Calculated properties

Calculations on interstitial N in alpha-Al2O3 in R-3c (charge 0, spin 1/2, about C1 symmetry, nucleus: Al with 5 O at 1.83 to 2.08 Å and 1 N at 1.92 Å, 1.92 Å from the atom with the most spin) with PBEsol on HSE06 geometries yield a quadrupole coupling eQVzz/h of ²⁷Al of -9.21 MHz and a net spin on the atom (in its Voronoi cell) of -0.001 electrons.
With HSE06, we obtain for Ge at the Al position in AlN (charge 0, spin 1/2, about Cs symmetry, nucleus: Al with 4 N at 1.89 to 1.91 Å, 2.94 Å from the atom with the most spin, mean of 2 alike) (remark: this charge is never the stable one) a quadrupole coupling eQVzz/h of ²⁷Al of -1.86 MHz, a field-gradient asymmetry η of 0.32, a net spin on the atom (in its Voronoi cell) of 0.027 electrons, a net s spin on the atom (in its PAW sphere) of -0.001 electrons and a net d spin on the atom (in its PAW sphere) of 0.002 electrons.